Computed values

formula  space group  theory  net magnetic moment [μB/atom]
Pd5Nb5Te2  P-4m2  r2SCAN  0.00